Calculated properties

1. a Zn vacancy with added 2 H near the interface of amorphous Al2O3 on ZnO(11-20), 2.3 Å into the ZnO from interface 1: HSE06 (remark: one site in one model; not checked against measurements) ΔE<sub>rxn</sub> for passivation at E<sub>F</sub> = (E<sub>C</sub> + E<sub>V</sub>)/2 of ZnO (molecular H<sub>2</sub> reservoir, negative = exothermic) -5.58 eV
2. amorphous indium zinc oxide with an atomic In:Zn ratio of 5:1, O atom (bonded to 3 In and 1 Zn; 2.79 Å from the defect) at an O vacancy holding two H (charge 0; as two H on metals; the missing O was bonded to 3 In; nearest metals In at 2.0 Å, In at 2.1 Å, In at 2.2 Å, In at 3.3 Å and Zn at 3.3 Å): LAK on r²SCAN geometries (remark: such values missed their lab check; a learned potential made the glass) ¹⁷O quadrupole coupling C_Q (eQV_zz/h) 2.72 MHz